Simulation summary

Task: estimate the ωB97X-D3(BJ) result for the reactant adduct in the vapor-phase protolysis step Hf(NH$_{2}$)$_{2}$F$_{2}$ + NH$_{3}$ → Hf(NH$_{2}$)$_{3}$F + HF (singlet).
Answer: Hf–F distance (bond broken in the reaction) 1.95 Å, Hf–F Mayer BO (bond cleaved in the reaction) 0.92, H–N distance (bond broken in the reaction) 1.02 Å, H–N Mayer BO (bond cleaved in the reaction) 0.97, r_Hf–N (bond formed during the reaction) 2.46 Å and Hf–N Mayer BO (bond made in the reaction) 0.28

Q: What does ωB97X-D3(BJ) give for the protolysis reaction HfF$_{4}$(g) + CH$_{3}$C(O)OH(g) → Hf(CH$_{3}$C(O)O)F$_{3}$(g) + HF(g)?
A: The Hf–F bond distance (reacting bond, first reactant) is 1.90 Å, the Hf–F Mayer bond order in the first reactant (reacting bond) is 0.98, the Hirshfeld charge of Hf in the first reactant is 1.07 e, the bond distance d(H–O) (reactant 2, reacting bond) is 0.97 Å and the H-O Mayer BO (reacting bond, reactant 2) is 0.95.